Simulation summary

Calculations on Hᵢ in ferroelectric perovskite cadmium titanate (Pna2₁, #33) with r2SCAN, against HSE06's band edges yield a ΔE_form(H_i, q = +1, EF = E_VBM) for a H₂ gas reservoir of -1.72 eV. With r2SCAN, against HSE06's band edges, we obtain for interstitial H in Sr3LaAlNb4SiO14 (P21) a ΔE_form(H_i, q = +1, EF = E_VBM) for a H₂ gas reservoir of 1.54 eV.